Calculated properties

bare W(110), surface W atom (bonded to 10 W, and to 3 C and N of the adsorbate; level with the adsorbate-free surface's top heavy atom) beside intact adsorbed benzotriazole, coverage 0.88 per nm² by RPBE ΔSCF on r2SCAN+rVV10 geometries (remark: its lab check passed, but had no case like this) → W 4f7/2 core-level binding energy relative to E_F (calibrated against one experimental peak) 31.35 eV, binding energy offset of the tungsten 4f7/2 photoemission peak from the substrate's own peak -0.04 eV
amorphous Al2O3 between W(110) electrodes with 6.2 more O per nm², W atom (bonded to 1 O at 2.24 Å and 10 W at 2.65 to 3.28 Å; bonded to the added W; in the electrode's outer plane) at W on Al's site (2.4 Å into the amorphous Al2O3 from the electrode's outer plane) in a stack by r2SCAN ΔSCF (remark: atoms' shifts narrowly missed their lab check; one small model of the interface; the stack has a lower, rebuilt form; includes a wider rearrangement of the stack) → Fermi-level-referenced W 4f7/2 binding energy (calibrated with one measured line) 31.17 eV, W 4f core-electron binding energy (CEBE) minus its mean inside the electrode without the defect 0.05 eV
TiN(111), with a full layer of NH in the places of the next N, W atom (in F5W; bonded to 5 F, and to N of the surface) of the adsorbed product of the step N-H* + WF6 → N-WF5* + HF, coverage 1.08 per nm² by RPBE ΔSCF on r2SCAN+rVV10 geometries (remark: its lab check passed, but had no case like this; an idealized termination; its calibration, in a metal, may not carry over; the product may have lower forms; less sure for a transition metal in a compound) → W 4f7/2 core-level binding energy relative to E_F (calibrated against one experimental peak) 34.29 eV